Computed values

formula  symmetry  system  method  energy at which optical absorption first reaches 10 per micrometre [eV]  reflectivity R(λ = 589 nm) [%]  real refractive index (589 nm)  extinction coefficient at 589 nm  real refractive index (193 nm)  extinction coefficient at 193 nm
FeSO₄  C2/c, #15  on the lattice of CuSO4  PBEsol  3.347  8.736  1.839  0.023  1.888  0.189